Computed values

We ran r2SCAN+rVV10 on an m-ZrO2 (-111) slab in vacuum (P21/c, 6 cation layers) (bare, defects per 44 Å²: 2 Dy on Zr and 1 V_O, dopant position: cation layer 1 (surface)) (remark: not checked against measurements) and found that its solution energy per Dy from bixbyite-type (C-type) Dy2O3, precipitating monoclinic ZrO2 is -0.294 eV per Dy and its dopant-induced shift in the vacuum-level step ΔE_vac (dopant side minus far side) is -0.98 eV.